Computed values

HSE06 on r²SCAN geometries run on amorphous InGaZnO₄ generated with a cooling rate of 270 K/ps, Zn atom (bonded to 5 O; to 4 O without the defect; 3.49 Å from the defect) at an O vacancy holding one H (charge -1; as H on metal; the missing O was bonded to 1 In and 2 Ga; nearest metals Ga at 1.7 Å, Ga at 1.8 Å, In at 2.5 Å, Ga at 3.4 Å and Zn at 3.4 Å) (remark: such values missed their lab check; a learned potential made the glass; metals trap two of the electrons, and in HSE06 such forms are almost never as stable as charge +1; includes a lasting rearrangement of the glass) finished: ⁶⁷Zn quadrupole coupling constant (C_Q) = 20.5 MHz
HSE06 on r²SCAN geometries run on amorphous InGaZnO_x (In/Ga/Zn molar ratio 4/1/1), Zn atom (bonded to 4 O; to 5 O without the defect; 2.09 Å from the defect) at an O vacancy (charge +2; the missing O was bonded to 3 In and 1 Zn; nearest metals Zn at 2.1 Å, In at 2.4 Å, In at 2.7 Å, In at 2.8 Å and Ga at 3.2 Å) (remark: such values missed their lab check; a learned potential made the glass; includes a lasting rearrangement of the glass) finished: ⁶⁷Zn quadrupole coupling constant (C_Q) = 20.2 MHz
LAK on r²SCAN geometries run on amorphous InGaZnO_x (In/Ga/Zn molar ratio 4/2/3), Zn atom (bonded to 4 O; 3.27 Å from the defect) at interstitial H (charge -1; as H on metal; nearest metals Zn at 1.8 Å, In at 1.9 Å, Zn at 3.0 Å, Zn at 3.1 Å and In at 3.2 Å) (remark: such values missed their lab check; a learned potential made the glass; usually not the lowest form at this charge) finished: ⁶⁷Zn quadrupole coupling constant (C_Q) = -14.8 MHz
LAK on r²SCAN geometries run on amorphous InGaZnO_x (In/Ga/Zn molar ratio 1/3/6), Zn atom (bonded to 4 O; 3.62 Å from the defect) at interstitial H (charge -1; as H on metal; nearest metals Ga at 1.6 Å, Zn at 2.1 Å, In at 2.7 Å, Zn at 3.2 Å and Ga at 3.3 Å) (remark: such values missed their lab check; a learned potential made the glass; usually not the lowest form at this charge; includes a lasting rearrangement of the glass) finished: ⁶⁷Zn quadrupole coupling constant (C_Q) = 33.5 MHz
LAK on r²SCAN geometries run on amorphous InGaZnO_x (In/Ga/Zn molar ratio 2/1/1), Zn atom (bonded to 4 O at 1.89 to 2.13 Å), defect-free, melt-quenched sample 2 (remark: such values missed their lab check; a learned potential made the glass) finished: ⁶⁷Zn quadrupole coupling constant (C_Q) = 29.7 MHz
HSE06 on r²SCAN geometries run on amorphous In-Ga-Zn oxide (In:Ga:Zn = 2:1:2), Zn atom (bonded to 4 O; 3.68 Å from the defect) at an O vacancy (charge 0; the missing O was bonded to 1 In, 1 Ga and 2 Zn; nearest metals Zn at 1.5 Å, Ga at 1.7 Å, In at 1.9 Å, Zn at 2.6 Å and Zn at 3.6 Å) (remark: such values missed their lab check; a learned potential made the glass; the sign means little, as η is near 1) finished: ⁶⁷Zn quadrupole coupling constant (C_Q) = -29.7 MHz
HSE06 on r²SCAN geometries run on amorphous In-Ga-Zn oxide (In:Ga:Zn = 1:1:2), Zn atom (bonded to 5 O; to 4 O without the defect; 4.00 Å from the defect) at an O vacancy holding one H (charge -1; as H on metal; the missing O was bonded to 1 In, 1 Ga and 2 Zn; nearest metals In at 1.7 Å, In at 2.1 Å, Zn at 2.2 Å, Ga at 2.7 Å and Zn at 3.2 Å) (remark: such values missed their lab check; a learned potential made the glass; metals trap two of the electrons, and in HSE06 such forms are almost never as stable as charge +1; includes a lasting rearrangement of the glass) finished: ⁶⁷Zn quadrupole coupling constant (C_Q) = 34.0 MHz
LAK on r²SCAN geometries run on amorphous InGaZnO_x (In/Ga/Zn molar ratio 1/1/4), Zn atom (bonded to 4 O; 3.63 Å from the defect) at an O vacancy holding one H (charge -1; as H on metal; the missing O was bonded to 4 Zn; nearest metals Zn at 1.9 Å, Zn at 2.1 Å, Zn at 2.1 Å, Zn at 2.8 Å and Zn at 3.0 Å) (remark: such values missed their lab check; a learned potential made the glass; it may ionize in a larger cell; metals trap two of the electrons, and in HSE06 such forms are almost never as stable as charge +1) finished: ⁶⁷Zn quadrupole coupling constant (C_Q) = 10.1 MHz
HSE06 on r²SCAN geometries run on amorphous InGaZnO_x (In/Ga/Zn molar ratio 1/3/2), Zn atom (bonded to 4 O at 1.91 to 2.06 Å), defect-free, melt-quenched sample 5 (remark: such values missed their lab check; a learned potential made the glass; the sign means little, as η is near 1) finished: ⁶⁷Zn quadrupole coupling constant (C_Q) = -13.3 MHz
r2SCAN run on amorphous InGaZnO_x (In/Ga/Zn molar ratio 5/1/3), Zn atom (bonded to 4 O at 1.97 to 2.02 Å), defect-free, melt-quenched sample 3 (remark: such values missed their lab check; a learned potential made the glass; the sign means little, as η is near 1) finished: ⁶⁷Zn quadrupole coupling constant (C_Q) = -12.3 MHz, EFG asymmetry parameter η = 0.93
HSE06 on r²SCAN geometries run on amorphous In-Ga-Zn oxide (In:Ga:Zn = 3:1:1), Zn atom (bonded to 4 O; 2.66 Å from the defect) at interstitial H (charge -1; as a hydroxyl; nearest metals In at 2.5 Å, Zn at 2.7 Å, In at 2.7 Å, In at 2.8 Å and Zn at 3.1 Å) (remark: such values missed their lab check; a learned potential made the glass; it may ionize in a larger cell; metals trap two of the electrons, and in HSE06 such forms are almost never as stable as charge +1) finished: ⁶⁷Zn quadrupole coupling constant (C_Q) = 21.6 MHz
r2SCAN run on amorphous Ga-Zn oxide (Ga:Zn = 1:1), Zn atom (bonded to 4 O; 3.60 Å from the defect) at an O vacancy holding one H (charge -1; as H on metal; the missing O was bonded to 2 Ga and 2 Zn; nearest metals Ga at 1.5 Å, Ga at 1.6 Å, Zn at 1.9 Å, Zn at 2.4 Å and Zn at 2.9 Å) (remark: such values missed their lab check; a learned potential made the glass; metals trap two of the electrons, and in HSE06 such forms are almost never as stable as charge +1) finished: ⁶⁷Zn quadrupole coupling constant (C_Q) = -16.2 MHz, EFG asymmetry parameter η = 0.42
HSE06 on r²SCAN geometries run on amorphous InZnO_x (In/Zn = 5/1), Zn atom (bonded to 3 O; to 4 O without the defect; 2.44 Å from the defect) at an O vacancy (charge +2; the missing O was bonded to 1 In and 2 Zn; nearest metals In at 2.4 Å, Zn at 2.4 Å, Zn at 2.7 Å, In at 3.6 Å and In at 3.7 Å) (remark: such values missed their lab check; a learned potential made the glass) finished: ⁶⁷Zn quadrupole coupling constant (C_Q) = 51.3 MHz
r2SCAN run on amorphous InGaZnO_x (In/Ga/Zn molar ratio 2/1/3), Zn atom (bonded to 4 O at 1.96 to 2.05 Å) (the higher in coupling of 2 such), defect-free, melt-quenched sample 2 (remark: such values missed their lab check; a learned potential made the glass) finished: ⁶⁷Zn quadrupole coupling constant (C_Q) = 13.0 MHz, EFG asymmetry parameter η = 0.60
LAK on r²SCAN geometries run on amorphous InZnO_x (In/Zn = 1/2), Zn atom (bonded to 4 O; 3.16 Å from the defect) at interstitial H (charge +1; as a hydroxyl; nearest metals Zn at 2.3 Å, In at 2.6 Å, In at 2.8 Å, In at 2.9 Å and Zn at 3.2 Å) (remark: such values missed their lab check; a learned potential made the glass) finished: ⁶⁷Zn quadrupole coupling constant (C_Q) = 21.1 MHz
HSE06 on r²SCAN geometries run on amorphous InGaZnO_x (In/Ga/Zn molar ratio 5/1/6), Zn atom (bonded to 4 O; 2.42 Å from the defect) at an O vacancy holding two H (charge 0; as two H on metals; the missing O was bonded to 3 In; nearest metals In at 2.0 Å, In at 2.4 Å, In at 2.5 Å, In at 2.6 Å and In at 3.1 Å) (remark: such values missed their lab check; a learned potential made the glass; includes a lasting rearrangement of the glass) finished: ⁶⁷Zn quadrupole coupling constant (C_Q) = 23.8 MHz
HSE06 on r²SCAN geometries run on amorphous In-Ga-Zn oxide (In:Ga:Zn = 1:2:1), Zn atom (bonded to 4 O; 3.78 Å from the defect) at an O vacancy holding one H (charge -1; as H on metal; the missing O was bonded to 1 In, 2 Ga and 1 Zn; nearest metals Ga at 1.6 Å, In at 1.8 Å, Ga at 2.1 Å, Zn at 2.6 Å and Zn at 3.6 Å) (remark: such values missed their lab check; a learned potential made the glass; metals trap two of the electrons, and in HSE06 such forms are almost never as stable as charge +1) finished: ⁶⁷Zn quadrupole coupling constant (C_Q) = -23.9 MHz
LAK on r²SCAN geometries run on amorphous Ga-Zn oxide (Ga:Zn = 1:2), Zn atom (bonded to 4 O; 3.74 Å from the defect) at an O vacancy holding one H (charge -1; as H on metal; the missing O was bonded to 1 Ga and 3 Zn; nearest metals Zn at 1.5 Å, Zn at 1.6 Å, Zn at 1.8 Å, Zn at 2.0 Å and Zn at 3.3 Å) (remark: such values missed their lab check; a learned potential made the glass; metals trap two of the electrons, and in HSE06 such forms are almost never as stable as charge +1) finished: ⁶⁷Zn quadrupole coupling constant (C_Q) = -21.1 MHz
HSE06 on r²SCAN geometries run on amorphous Ga-Zn oxide (Ga:Zn = 1:5), Zn atom (bonded to 4 O; 2.42 Å from the defect) at interstitial H (charge -1; as a hydroxyl; nearest metals Zn at 2.4 Å, Zn at 2.4 Å, Zn at 2.4 Å, Ga at 2.9 Å and Zn at 2.9 Å) (remark: such values missed their lab check; a learned potential made the glass; metals trap two of the electrons, and in HSE06 such forms are almost never as stable as charge +1; the sign means little, as η is near 1) finished: ⁶⁷Zn quadrupole coupling constant (C_Q) = -17.6 MHz
LAK on r²SCAN geometries run on amorphous InGaZnO_x (In/Ga/Zn molar ratio 3/1/2), Zn atom (bonded to 4 O; 3.22 Å from the defect) at an O vacancy holding two H (charge +2; as one H on metal and a hydroxyl; the missing O was bonded to 2 In and 1 Ga; nearest metals Ga at 1.8 Å, In at 2.2 Å, In at 2.4 Å, Ga at 3.4 Å and Zn at 3.5 Å) (remark: such values missed their lab check; a learned potential made the glass) finished: ⁶⁷Zn quadrupole coupling constant (C_Q) = 23.6 MHz
LAK on r²SCAN geometries run on amorphous InZnO_x (In/Zn = 1/3), Zn atom (bonded to 4 O and 1 H; to 4 O without the defect; 1.83 Å from the defect) at interstitial H (charge -1; as H on metal; nearest metals Zn at 1.7 Å, Zn at 1.8 Å, Zn at 2.5 Å, Zn at 2.6 Å and Zn at 3.0 Å) (remark: such values missed their lab check; a learned potential made the glass; usually not the lowest form at this charge; includes a lasting rearrangement of the glass) finished: ⁶⁷Zn quadrupole coupling constant (C_Q) = -4.5 MHz